{"compound": "an N vacancy with added O near the interface of Si3N4 on the polar faces of GaN", "system": "1.5 Å into the amorphous Si3N4 from interface 1, the Ga face, (0001), of GaN against Si3N4", "method": "r2SCAN", "remark": "one site in one model; the defect moves or rebonds away from this site; not checked against measurements", "binding energy of O relative to a free O atom (positive if bound), charge state +1 before and after binding [eV]": 7.95, "binding energy of O relative to a free O atom (positive if bound), charge state 0 before and after binding [eV]": 7.36, "binding energy of O relative to a free O atom (positive if bound), charge state -1 before and after binding [eV]": 7.35, "E_bind(O) (relative to the isolated atom, εF at the VBM of GaN, positive if exothermic) [eV]": 7.95, "binding energy relative to an isolated O atom with the Fermi level at midgap of GaN (positive = bound) [eV]": 7.95, "energy gain on capture of a neutral O atom from vacuum (Fermi level at the GaN conduction-band minimum, positive if exothermic) [eV]": 7.35}
{"compound": "Br/Mo(211) with 2.1 Br atoms nm⁻² adsorbed on the originally clean surface", "system": "reaction Br(g) → Br(surface), 0.97 nm² cell", "method": "rev-vdW-DF2//r2SCAN+rVV10", "remark": "r2SCAN+rVV10 missed its lab check; its electronic state is in doubt; r2SCAN+rVV10's magnetism here may be an artefact", "mean differential reaction energy over the range from zero to this coverage [eV]": -4.29}
{"compound": "rutile SnO2", "system": "Sn-site Hg (HgSn), charge -1, spin 1/2, about C2h symmetry, nucleus: O with 2 Sn at 2.03 Å and 1 Hg at 2.14 Å, 2.14 Å from the atom with the most spin, mean of 2 alike", "method": "HSE06", "PAW-sphere p spin population of the atom [electrons]": 0.136}
{"compound": "bixbyite Y2O3", "system": "Ge–O defect pair (Ge_Y–O_i), charge 0, spin 1/2, on the Y site with 6 O at a mean 2.28 Å, about C1 symmetry, nucleus: O with 3 Y at 2.17 to 2.44 Å and 1 O at 2.19 Å, part of the defect and with the most spin", "method": "HSE06", "remark": "this charge is never the stable one", "PAW-sphere p spin population of the atom [electrons]": 0.646}
{"compound": "Ge(110), with one H on each top Ge atom", "system": "etch step (*Ge)(*GeH)2GeH + H2(g) → (*GeH)2GeH2 + *GeH (H2 breaking the Ge-Ge back bond), 1.36 nm² cell", "method": "RPBE//r2SCAN+rVV10", "remark": "r2SCAN+rVV10 missed its lab check on barriers", "ΔE‡ relative to the adsorbed reactants [eV]": 2.40, "saddle-point energy relative to the separated-reactant asymptote [eV]": 2.41, "reverse activation energy [eV]": 1.75}
{"compound": "PtAl2", "space_group": "Fm-3m", "system": "vacancy-assisted Hf migration, on Al's site, paired with a vacancy of Al", "method": "PBEsol on r2SCAN geometries", "remark": "the same calculation in r2SCAN missed its lab check", "Ea for diffusion at constant cv [eV]": 0.80}
{"compound": "Co", "space_group": "P6_3/mmc", "system": "helium interstitial at an ⟨a⟩ edge dislocation with {10-10} glide plane, Burgers vector 1/3⟨11-20⟩, line along [0001], glide plane (1-100), one defect per 8.2 Å of line", "method": "RPBE", "remark": "an electronic state is unsure", "Löwdin charge on He at the dislocation core [e]": 0.05}
{"compound": "F interstitial in 1:3:6 (In:Ga:Zn) amorphous In-Ga-Zn oxide", "method": "HSE06", "remark": "a learned potential made the glass; not checked against measurements; a lower hop is often missed; one hop doesn't show how mobile it is", "standard deviation over sites of the lowest single-hop barrier for F migration, charge -1 [eV]": 0.46}
{"compound": "amorphous In-Ga-Zn oxide (In:Ga:Zn = 2:3:1)", "system": "O atom (bonded to 1 In, 1 Ga and 1 Zn; to 2 In, 1 Ga and 1 Zn without the defect; 3.19 Å from the defect) at an O vacancy (charge +2; the missing O was bonded to 2 In and 2 Ga; nearest metals Ga at 2.4 Å, In at 2.5 Å, Ga at 2.6 Å, In at 2.9 Å and In at 3.6 Å)", "method": "LAK on r2SCAN geometries", "remark": "such values missed their lab check; a learned potential made the glass", "oxygen-17 quadrupolar coupling C_Q [MHz]": 3.62}
{"compound": "H interstitial in 3:1:1 (In:Ga:Zn) amorphous In-Ga-Zn oxide", "system": "mean over 8 sites with 1 In + 1 Zn around the site", "method": "HSE06", "remark": "a learned potential made the glass; not checked against measurements; in r2SCAN it would probably ionise first at some sites", "lowest Em for one H jump from metal to metal, charge -1 [eV]": 0.68}
{"compound": "In-Zn-O in the amorphous phase (In:Zn at. ratio 2:1)", "system": "O atom (bonded to 4 In; 2.96 Å from the defect) at an O vacancy with one H 3.1 Å away (charge -1; as H on metal; the missing O was bonded to 3 In; the metals nearest to the vacant site are In at 1.5 Å, In at 2.1 Å, In at 2.4 Å, Zn at 2.4 Å and In at 3.6 Å)", "method": "HSE06 on r2SCAN geometries", "remark": "such values missed their lab check; a learned potential made the glass; it may ionize in a larger cell; metals trap two of the electrons, and in HSE06 such forms are almost never as stable as charge +1; includes a lasting rearrangement of the glass", "oxygen-17 quadrupolar coupling C_Q [MHz]": 1.13}
{"compound": "In-Zn-O in the amorphous phase (In:Zn at. ratio 1:5)", "system": "Zn atom (neighbours O at 1.95, 1.97, 2.06 and 2.16 Å; nearest metal Zn at 2.55 Å; 3.5 Å from the defect) at an O vacancy holding one H (charge 0; as H on metal; the missing O was bonded to 1 In and 3 Zn; nearest metals Zn at 1.7 Å, Zn at 2.0 Å, Zn at 2.2 Å, In at 2.7 Å and Zn at 3.2 Å)", "method": "r2SCAN", "remark": "a learned potential made the glass", "site-projected s spin magnetisation (PAW sphere) [electrons]": 0.005, "atomic p spin population (PAW sphere) [electrons]": 0.009, "local d spin magnetization in the PAW sphere [electrons]": 0.018}
{"compound": "thermal ALD of CoAl on Al/Co-terminated CoAl(110) from Co(EtCp)2, then Al(CH3)3, then H2", "system": "doses: 10 Pa for 2 s then 100 Pa for 10 s then 100 Pa for 10 s, with 5 s purges", "method": "a mean-field microkinetic model on optB88-vdW//rev-vdW-DF2 (worse than guessing on published processes)", "remark": "this model missed its lab check; the model has no sink for the precursor's carbon, so any that stays limits growth; no growth of CoAl; that may be false, as this functional puts deposition too far uphill", "net Al loading per cycle at T = 200 °C [atoms/nm²]": 0.00, "net Co loading per cycle at T = 200 °C [atoms/nm²]": 0.00}
{"compound": "gaseous Rh(iPr-amd)(C2H4)⁺", "system": "cation of: (N,N'-diisopropylacetamidinato)(ethylene)rhodium", "method": "ωB97M-V//ωB97X-D3(BJ)", "spin multiplicity of the lowest electronic state": 2}
{"compound": "H3PO4-induced splitting of Si(OH)2F-OSiH3 (SiO2 model cluster) at its Si–O bond under aqueous conditions", "system": "4 further explicit waters, etchant at 1 mol/L, an alternative to the lowest path found, associative path", "method": "r2SCAN-D4/SMD//B3LYP-D4", "remark": "this method missed its lab check", "Gibbs energy of activation at 25 °C taken as the largest increase from the reactants or any preceding minimum [kJ mol⁻¹]": 57.3}
{"compound": "centrosymmetric orthorhombic Pbcn HfO2 with La on 6.25% of the cation sites, O vacancies compensating the dopants on 1.56% of the O sites and uncompensated O vacancies on 3.12% of the O sites", "system": "stress-free, one quasi-random Hf30La2O61 cell", "method": "r2SCAN", "remark": "not checked against measurements; an electronic state is unsure", "relative energy with respect to the ferroelectric Pca2_1 phase [meV per formula unit]": 39.9}
{"compound": "BN", "space_group": "F-43m", "system": "S on N's site next to S on N's site, in its lowest form at each charge", "method": "HSE06", "remark": "the pair may not be bound; not checked against measurements", "lowest of the three principal elastic dipole components, charge +2, Fermi level pinned to the VBM (positive = lattice dilation) [eV]": 45.4, "middle principal elastic dipole moment at charge +2, Fermi level at VBM (sign convention: positive expands the crystal) [eV]": 47.5, "maximum eigenvalue of the elastic dipole tensor Pij for q = +2 and EF = E_VBM (positive = expansive) [eV]": 48.4}
{"compound": "OsAl", "space_group": "Pm-3m", "system": "vacancy-assisted Au migration, on Os's site, paired with a vacancy of Os", "method": "optB86b-vdW on r2SCAN geometries", "remark": "not checked against measurements; an upper bound; activation energies built on it missed their lab check", "activation energy for migration in three dimensions [eV]": 3.03, "maximum saddle-point energy of the dopant-moving jumps, with the lowest dopant–vacancy pair as zero [eV]": 2.11}
{"compound": "gas-phase protolysis NbH3Cp2 + HCOOH → NbH3(HCOO)Cp + CpH", "method": "ωB97X-D3(BJ)", "ΔSr(T = 298 K, P = 1 bar) [J/(mol K)]": 33.7, "ΔZPE of reaction [kJ mol⁻¹]": -6.8}
{"compound": "amorphous HfO2 with 6.7 OH per nm²", "system": "surface O atom (bonded to 2 Hf, and to Hf of the adsorbate; 2.2 Å below the adsorbate-free surface's top heavy atom) beside the adsorbed product of the step O-H* + O-Hf(NMe2)3* → (O)2Hf(NMe2)2* + HNMe2 (earlier: Hf(NMe2)4 binds at O-H and loses NMe2 as HNMe2), coverage 0.84 per nm²", "method": "PBEsol ΔSCF on r2SCAN+rVV10 geometries", "remark": "its lab check passed, but had no case like this; one small patch, and a learned potential made the glass; the product may have lower forms", "O 1s BE (vs. E_vac of the adsorbate-free surface, one-point calibration to experiment) [eV]": 534.38, "O 1s CLS relative to the substrate component [eV]": -0.13}
{"compound": "interstitially incorporated Ti in amorphous Si2N2O", "system": "charge +3, Fermi level at mid-gap, mean over cells' lowest sites", "method": "HSE06 on r2SCAN geometries", "remark": "not checked against measurements; a learned potential made the glass; the guest binds to a flaw of the glass in some cells", "solution energy relative to a free titanium atom [eV]": -2.15}
{"compound": "wurtzite AlN with B on 16.7% of the cation sites and Lu on 16.7% of the cation sites", "system": "stress-free, one quasi-random Al32B8Lu8N48 cell, lowest unconstrained path found for polarization reversal in 48 formula units", "method": "HSE06 on r2SCAN+rVV10 geometries", "calculated band gap (at the transition state) [eV]": 3.8}
{"compound": "glassy Ga2O3", "system": "one Kr atom, at one cell's bottleneck, in a ring of 6 Ga and 6 O atoms, centred 1.16 Å from the nearest atom of the undisturbed glass, closest contact Kr to O 2.64 Å, at the transition state", "method": "r2SCAN+rVV10", "remark": "a learned potential made the glass; bonds of the glass change; a lower path may be missing", "krypton partial charge from Bader analysis [e]": 0.01, "maximum displacement d_max of any glass atom [Å]": 1.96, "glass strain energy [eV]": 4.18, "residual deformation energy of the host after guest removal [eV]": 0.17}
{"compound": "adlayer of atomic Cu on Al/Cu-terminated η2-CuAl(001) (axes b < c < a)", "system": "1.23 nm² cell", "method": "RPBE//rev-vdW-DF2", "remark": "not checked against measurements", "average formation energy per adsorbate at a coverage of 0.8 nm⁻², relative to bulk Cu [eV]": 0.47, "average formation energy per adsorbate at a coverage of 8.1 nm⁻², relative to bulk Cu [eV]": -0.06, "average formation energy per adsorbate at a coverage of 20.3 nm⁻², relative to bulk Cu [eV]": 0.04, "average formation energy per adsorbate at a coverage of 23.5 nm⁻², relative to bulk Cu [eV]": 0.06}
{"compound": "decomposition of surface-bound CCHCO to surface-bound CCHC and oxygen adatom on Ir(100)", "method": "rev-vdW-DF2", "remark": "this method missed its lab check", "activation barrier relative to the adsorbed reactant [eV]": 1.25}
{"compound": "Si(111) with 100% of its topmost atoms present as Si–Cl (one Cl each)", "system": "band of the Si-Cl stretch of Cl bonded to Si (one mode per cell), 1.2 nm² cell", "method": "r2SCAN+rVV10", "remark": "not checked against measurements", "IR intensity per cell with the field normal to the surface [km/mol]": 80}
{"compound": "InP", "system": "Sn–vacancy defect pair (SnIn–VP), charge +1, spin 1/2, about Cs symmetry, nucleus: In with 3 P at 2.55 to 2.58 Å, with the most spin, mean of 2 alike", "method": "r2SCAN on HSE06 geometries", "remark": "this charge is never the stable one", "∫(ρ↑ − ρ↓) dV over the atom's Voronoi cell [electrons]": 0.173}
{"compound": "reactant complex (RC) of the protolysis Ga(C2H5)2F(g) + HF(g) → Ga(C2H5)F2(g) + C2H6(g)", "system": "singlet", "method": "ωB97X-D3(BJ)", "H–C distance (bond formed in the reaction) [Å]": 3.36, "H-C MBO (bond formed on reaction)": 0.00}
{"compound": "Pt2Al3", "space_group": "P-3m1", "system": "substrate-free layer, 1.17 nm thick, parallel to the (10-10) plane, 10 atomic layers, both faces Al-terminated", "method": "PBEsol on rescaled r2SCAN geometries", "remark": "this method missed its lab check on elements' work functions", "Φ [eV]": 3.85}
{"compound": "NO adsorbed on Ru(0001) precovered with 2,3-dimethylbutadiene at 1.3 molecules per nm²", "system": "1.59 nm² cell, dmbd: 2,3-dimethylbutadiene", "method": "optB88-vdW//rev-vdW-DF2", "remark": "the same calculation in rev-vdW-DF2 missed its lab check on clean surfaces; the clean surface's cell may differ in width", "adsorption energy difference from the bare surface (positive if weaker) [eV]": -0.15}
{"compound": "2H-phase WSe2 (P63/mmc) with 12.5% substitution of V for W (dopant density 2.0×10²¹ cm⁻³)", "system": "bulk layered crystal, periodic array of neutral dopants, at the undoped r2SCAN+rVV10 lattice, no spin-orbit coupling", "method": "LAK on r2SCAN+rVV10 geometries", "remark": "not checked against measurements", "change in energy with doping of the lowest level split from the top of the valence band, for minority spin [eV]": -0.712, "VBM spectral weight in the lowest of its split levels (minority spin) [%]": 12, "energy of the second-lowest minority-spin VBM-derived level relative to the undoped VBM [eV]": 0.344, "minority-spin spectral weight of the second-lowest VBM sublevel [%]": 87}
{"compound": "reaction TiI4(g) + 1/2 H2(g) + NH3(g) → TiN(s) + 4 HI(g)", "method": "rev-vdW-DF2", "remark": "this method missed its lab check, putting depositions too far uphill", "E_elec(products) − E_elec(reactants) [eV]": 1.51, "Gibbs free energy change at 200 °C for gaseous reactants and products each at 1 bar [eV]": 0.28, "Gibbs free energy change at 300 °C for gaseous reactants and products each at 1 bar [eV]": 0.11, "Gibbs free energy change at 400 °C for gaseous reactants and products each at 1 bar [eV]": -0.06}